Task: estimate the anisotropic Eliashberg theory in PBEsol result for B2 MgTl (space group Pm-3m).
Answer: anisotropic Eliashberg Tc 1.7 K
Measurements on it find a superconducting temperature of 2.75 K.

Q: What does anisotropic Eliashberg theory in PBEsol give for tetragonal Hf4PdAg (space group No. 123)?
A: The anisotropic Eliashberg Tc is 0.8 K.

Task: estimate the anisotropic Eliashberg theory in PBEsol result for orthorhombic Zr2Al3 (space group No. 43).
Answer: anisotropic Eliashberg Tc 0.0 K

Q: What does anisotropic Eliashberg theory in PBEsol give for cubic LuTaW4 (space group No. 216)?
A: The anisotropic Eliashberg Tc is 0.0 K.

Task: estimate the anisotropic Eliashberg theory in PBEsol result for NaAuSi (space group Imm2).
Answer: anisotropic Eliashberg Tc 0.0 K

Task: estimate the anisotropic Eliashberg theory in PBEsol result for rhombohedral PaTaC2 (space group No. 166).
Answer: anisotropic Eliashberg Tc 0.0 K

Q: What does anisotropic Eliashberg theory in PBEsol give for tetragonal Th3Si4 (space group No. 115)?
A: The anisotropic Eliashberg Tc is 2.3 K.

Q: What does anisotropic Eliashberg theory in PBEsol give for Pd4PtAlI2 (space group I4/mmm)?
A: The anisotropic Eliashberg Tc is 0.0 K.

Task: estimate the anisotropic Eliashberg theory in PBEsol result for A15 Nb3Pb.
Answer: anisotropic Eliashberg Tc 26.8 K
In the lab, it shows a superconducting temperature of 8 K (A15, highest reported, composition may deviate from 3:1).

Q: What does anisotropic Eliashberg theory in PBEsol give for CaZrAl4 (space group R-3m)?
A: The anisotropic Eliashberg Tc is 0.0 K.

Q: What does anisotropic Eliashberg theory in PBEsol give for hexagonal AcPtSn (space group No. 189)?
A: The anisotropic Eliashberg Tc is 0.0 K.

Q: What does anisotropic Eliashberg theory in PBEsol give for cubic AcPdH3 (space group No. 221)?
A: The anisotropic Eliashberg Tc is 0.5 K.